Simulation summary

We ran RPBE on r2SCAN geometries on Os vacancy diffusion in Os (P6_3/mmc, no. 194) (self-diffusion) (remark: not checked against measurements) and found that its migration energy in the (001) plane is 2.99 eV and its upper bound on the 3D migration barrier is 3.16 eV.
When a native Zr interstitial (Zr_i) in ZrSi (Cmcm, no. 63) is calculated with GGA-PBEsol (remark: the same calculation in r2SCAN missed its lab check on diffusion in compounds; its lowest form is Zr on Si's site plus Si interstitial; a lower path may exist), the migration energy along a is 1.35 eV, the sum of defect formation energy and migration barrier along a, stoichiometric crystal at 300 °C is 9.34 eV, the Em (∥ a) from the lowest metastable minimum on the path is 0.49 eV, the activation energy for migration along [010] is 1.52 eV, the activation energy for diffusion along b (formation + migration), stoichiometric crystal at 300 °C is 9.52 eV and the diffusion barrier along [010] with the lowest metastable state along the pathway as the energy zero is 0.67 eV.
We ran r²SCAN on the Sc adatom on Al-terminated L12 Al3Sc(210) (bulk-terminated, minimum-surface-energy termination) (remark: this method missed its lab check on pure metals' adatoms; a lower path may exist; uses lower magnetic states in which it wasn't relaxed; this ideal face wouldn't be stable in equilibrium) and found that its hopping barrier across [001] is 2.12 eV.
We ran GGA-PBEsol on vacancy-mediated Ga diffusion on the Ni sublattice in orthorhombic NiSi (Pnma, no. 62) (path: the lowest for long-range travel along one line) (remark: not checked against measurements) and found that its activation energy for migration is 2.27 eV.
When diffusion of the Al vacancy along the coincidence interface of CoAl(110) with Si-terminated 3C-SiC(111) (matched at 8:11 surface cells, rotated by 12.4°, SiC strained by 3.1% and -3.3%) is calculated with GGA-PBEsol (remark: the same calculation in r2SCAN missed its lab check; an idealized interface; not relaxed in its magnetic state; a lower path may exist; the interface was relaxed in a higher electronic state), the [001] migration barrier is 2.28 eV, the [1-10] migration barrier is 2.56 eV, the migration barrier along the easiest direction, referenced to bulk is -0.07 eV and the migration barrier in the easiest direction minus the bulk's, plus the segregation energy is -1.05 eV.
When vacancy-mediated Ta diffusion in W2N (I4_1/amd, no. 141) (substitutional on the W site, paired with V_W) is calculated with RPBE on r2SCAN geometries (remark: not checked against measurements; may be off by 1 eV or more, as the host rearranges round the W vacancy; the host's order may not be its lowest; a lower path may be missing; activation energies built on it missed their lab check), the migration barrier Em (∥ [100]) is 5.52 eV, the upper bound on the 3D migration barrier is 6.23 eV and the peak energy of the highest impurity–vacancy exchange step, measured from the most strongly bound impurity–vacancy pair is 5.25 eV.
When diffusion of interstitial Cu in VN (P-6m2, no. 187) is calculated with PBEsol on r2SCAN geometries (remark: not checked against measurements), the Em (3D) is 3.16 eV and the transition-state solution energy of Cu, highest saddle, vs. elemental bulk Cu is 11.85 eV.
We ran RPBE on the Al adatom on the CrB-type HfAl(001) surface with mixed Al/Hf termination (unreconstructed surface) (remark: the same calculation in r2SCAN missed its lab check on pure metals' adatoms; uses lower magnetic states in which it wasn't relaxed; this ideal face wouldn't be stable in equilibrium) and found that its energy barrier to migration parallel to [100] is 0.45 eV and its hopping barrier across [100] is 1.62 eV.
We ran PBEsol on r2SCAN geometries on Ru migration by the vacancy mechanism in CuAl2 (I4/mcm) (on Al's site, paired with a vacancy of Al) (remark: not checked against measurements; a lower resting form in this method isn't counted; an upper bound; activation energies built on it missed their lab check) and found that its Em (3D) is 1.10 eV and its peak energy of the highest impurity–vacancy exchange step, measured from the most strongly bound impurity–vacancy pair is 1.00 eV.
We ran RPBE on the Mo adatom on Si-terminated A15 Mo3Si(210) (bulk-terminated, minimum-surface-energy termination) (remark: the same calculation in r2SCAN missed its lab check on pure metals' adatoms; this ideal face wouldn't be stable in equilibrium) and found that its energy barrier to migration parallel to [001] is 1.48 eV, its E_f + Em, diffusion ∥ [001], stoichiometric, 300 °C is 1.92 eV, its hopping barrier across [001] is 2.73 eV and its sum of formation and migration energies for diffusion across [001], stoichiometric composition at 300 °C is 3.17 eV.
When diffusion of interstitial B in ZnO (path: the lowest for long-range travel within one plane, charge +3) is calculated with r²SCAN (remark: not checked against measurements), the activation energy for migration is 1.24 eV, the ΔVm (> 0 if the migration barrier rises under compression) is -3.5 Å3, the strain derivative of the migration barrier for biaxial strain in the (001) plane (tensile positive) is 65 meV/%, the smallest signed change in migration barrier per unit tensile strain over all orientations, uniaxial stress along [100] is 13 meV/% and the (∂Em/∂ε)_max over orientations, uniaxial stress along [100], tension positive is 23 meV/%.
We ran RPBE on vacancy-mediated Au diffusion on the Co sublattice in fluorite-type CoSi2 (Fm-3m, no. 225) (path: the lowest for long-range travel) (remark: not checked against measurements) and found that its activation energy for migration is 2.14 eV, its ΔVm (> 0 if the migration barrier rises under compression) is 5.1 Å3, its rate of change of the diffusion barrier with equibiaxial tensile strain in the (001) plane, lowest value over orientations is -73 meV/%, its dE_m/dε for in-plane biaxial strain, (001) plane (ε > 0 in tension, max. over orientations) is 22 meV/%, its smallest signed change in migration barrier per unit tensile strain over all orientations, uniaxial stress along [100] is -52 meV/% and its (∂Em/∂ε)_max over orientations, uniaxial stress along [100], tension positive is 7 meV/%.
When Al migration by the interstitial mechanism in Ti2CN (I41/amd) (an ordered alloy) is calculated with RPBE on r2SCAN geometries (remark: not checked against measurements), the migration barrier Em (∥ [100]) is 1.25 eV, the Em (3D) is 2.08 eV and the transition-state solution energy of Al, highest saddle, vs. elemental bulk Al is 8.34 eV.
When Al vacancy in NiAl (Pm-3m) is calculated with RPBE (remark: the same calculation in r2SCAN missed its lab check on diffusion in compounds; its lowest form is Ni vacancy plus Ni on Al's site), the activation energy for migration is 1.71 eV, the diffusion activation energy Q, E_f + Em, stoichiometric composition at 300 °C is 2.85 eV and the migration barrier relative to the lowest metastable state along the path is 1.30 eV.
When diffusion of the Ge interstitial or interstitialcy in bulk diamond-cubic Si (charge 0) is calculated with DD-PBE0 (remark: not checked against measurements), the diffusion barrier is 0.55 eV.
When diffusion of the Al self-interstitial along the coincidence interface of Al3Sc(111) with Ti-terminated TiN(111) (matched at 1:4 surface cells, rotated by 0°, TiN strained by -3.4% and -3.4%) is calculated with r²SCAN (remark: this method missed its lab check; an idealized interface), the [10-1] migration barrier is 0.11 eV, the [-12-1] migration barrier is 0.11 eV, the migration barrier along the easiest direction, referenced to bulk is 0.03 eV and the migration barrier in the easiest direction minus the bulk's, plus the segregation energy is -0.58 eV.
We ran GGA-PBEsol on vacancy-mediated Sn diffusion on the Rh sublattice in Rh (path: the lowest for long-range travel) and found that its activation energy for migration is 2.19 eV.
When the Al vacancy on Al-terminated D513 Ni2Al3(0001) (ideal cut, lowest-energy termination) is calculated with RPBE (remark: the same calculation in r2SCAN missed its lab check on pure metals' adatoms; this ideal face wouldn't be stable in equilibrium), the hopping barrier is 1.11 eV and the sum of formation and migration energies for diffusion, stoichiometric composition at 300 °C is 2.40 eV.
We ran RPBE on the Os adatom on the Al-terminated (100) surface of CsCl-type OsAl (bulk-terminated, minimum-surface-energy termination) (remark: the same calculation in r2SCAN missed its lab check on pure metals' adatoms; uses lower magnetic states in which it wasn't relaxed) and found that its hopping barrier is 1.73 eV and its sum of formation and migration energies for diffusion, stoichiometric composition at 300 °C is 3.41 eV.
We ran r²SCAN on diffusion of interstitial Mg in beta-Si3N4 (P6_3/m, no. 176) (path: the lowest for long-range travel along one line, charge +2) (remark: not checked against measurements) and found that its activation energy for migration is 0.10 eV, its ΔVm (> 0 if the migration barrier rises under compression) is 0.1 Å3, its strain derivative of the migration barrier for biaxial strain in the (001) plane (tensile positive) is -11 meV/% and its change in migration barrier per unit tensile strain, uniaxial stress along [100] is -3 meV/%.
When the surface monovacancy on fcc Ir(100) (unreconstructed surface) is calculated with RPBE (remark: the same calculation in r2SCAN missed its lab check on pure metals' adatoms), the hopping barrier is 1.47 eV and the activation energy of diffusion, formation plus migration is 2.06 eV.
We ran RPBE on F migration by the interstitial mechanism in NiSi2 (Fm-3m) (path: the lowest for long-range travel) (remark: not checked against measurements) and found that its activation energy for migration is 0.95 eV, its ΔVm (> 0 if the migration barrier rises under compression) is 8.0 Å3, its rate of change of the diffusion barrier with equibiaxial tensile strain in the (001) plane, lowest value over orientations is -111 meV/%, its dE_m/dε for in-plane biaxial strain, (001) plane (ε > 0 in tension, max. over orientations) is 3 meV/%, its smallest signed change in migration barrier per unit tensile strain over all orientations, uniaxial stress along [100] is -37 meV/% and its (∂Em/∂ε)_max over orientations, uniaxial stress along [100], tension positive is 30 meV/%.
We ran r²SCAN on Rh on Si's site paired with one Si vacancy in RhSi (Pnma) (remark: this method missed its lab check on diffusion in compounds; a lower path may exist) and found that its migration energy along a is 1.51 eV, its sum of defect formation energy and migration barrier along a, stoichiometric crystal at 300 °C is 6.38 eV, its activation energy for migration along [010] is 0.80 eV, its activation energy for diffusion along b (formation + migration), stoichiometric crystal at 300 °C is 5.67 eV, its migration energy along the c axis is 1.51 eV and its Ea of diffusion along [001], formation energy included, stoichiometric material at 300 °C is 6.38 eV.
When Mo migration by the vacancy mechanism in RuAl (Pm-3m) (on Al's site, paired with a vacancy of Al) is calculated with optB86b-vdW on r2SCAN geometries (remark: not checked against measurements; activation energies built on it missed their lab check), the Em (3D) is 3.84 eV and the peak energy of the highest impurity–vacancy exchange step, measured from the most strongly bound impurity–vacancy pair is 3.84 eV.
We ran RPBE on a Ni monovacancy (VNi) in Ni3Si (Pm-3m, no. 221) (remark: the same calculation in r2SCAN missed its lab check on diffusion in compounds; uses lower magnetic states in which it wasn't relaxed) and found that its activation energy for migration is 0.97 eV and its diffusion activation energy Q, E_f + Em, stoichiometric composition at 300 °C is 2.30 eV.
When Al migration by the interstitial mechanism in Ta4N5 (I4/m) is calculated with r²SCAN (remark: not checked against measurements), the migration barrier Em (∥ [001]) is 4.65 eV, the upper bound on the 3D migration barrier is 5.10 eV and the transition-state solution energy of Al, highest saddle, vs. elemental bulk Al is 5.08 eV.
We ran HSE on vacancy-mediated Hf diffusion on the In sublattice in bixbyite In2O3 (path: the lowest for long-range travel, charge -2) (remark: not checked against measurements) and found that its activation energy for migration is 3.04 eV, its ΔVm (> 0 if the migration barrier rises under compression) is -0.8 Å3, its rate of change of the diffusion barrier with equibiaxial tensile strain in the (001) plane, lowest value over orientations is -146 meV/%, its dE_m/dε for in-plane biaxial strain, (001) plane (ε > 0 in tension, max. over orientations) is 121 meV/%, its smallest signed change in migration barrier per unit tensile strain over all orientations, uniaxial stress along [110] is -77 meV/% and its (∂Em/∂ε)_max over orientations, uniaxial stress along [110], tension positive is 104 meV/%.
When diffusion of interstitial P in monoclinic HfO2 (P2_1/c, no. 14) (path: the lowest for long-range travel within one plane, charge -1) is calculated with r²SCAN (remark: not checked against measurements), the activation energy for migration is 1.59 eV, the ΔVm (> 0 if the migration barrier rises under compression) is 14.6 Å3, the strain derivative of the migration barrier for biaxial strain in the (001) plane (tensile positive) is -123 meV/% and the change in migration barrier per unit tensile strain, uniaxial stress along [100] is -152 meV/%.
When diffusion of interstitial Al in low quartz (SiO2) (path: the lowest for long-range travel along one line, charge +3) is calculated with HSE (remark: not checked against measurements), the activation energy for migration is 0.23 eV.
When V_Pt-V_Al divacancy in PtAl2 (Fm-3m, no. 225) is calculated with r²SCAN (remark: this method missed its lab check on diffusion in compounds), the activation energy for migration is 1.21 eV and the diffusion activation energy Q, E_f + Em, stoichiometric composition at 300 °C is 4.71 eV.
When vacancy-mediated Cu diffusion in NbC (Fm-3m, no. 225) (substitutional on the C site, paired with V_C) is calculated with PBEsol on r2SCAN geometries (remark: not checked against measurements; the ideal crystal is unstable in this method; activation energies built on it missed their lab check), the Em (3D) is 2.70 eV and the peak energy of the highest impurity–vacancy exchange step, measured from the most strongly bound impurity–vacancy pair is 2.41 eV.
When the Si vacancy on Ni/Si-terminated δ-Ni2Si(101) (bulk-terminated, minimum-surface-energy termination) is calculated with RPBE (remark: the same calculation in r2SCAN missed its lab check on pure metals' adatoms), the energy barrier to migration parallel to [010] is 1.42 eV and the E_f + Em, diffusion ∥ [010], stoichiometric, 300 °C is 2.12 eV.